Ta(NMe2)5 adsorbed on Si(111), with one Cl on each top Si atom, molecularly adsorbed at 0.87 per nm² | r2SCAN+rVV10 (remark: the gap nearly closes, so it's sensitive to the cell and method) | smallest interatomic distance between non-bonded adsorbate H and surface Cl atoms 2.95 Å | largest Δr(Ta–N) upon adsorption 0.017 Å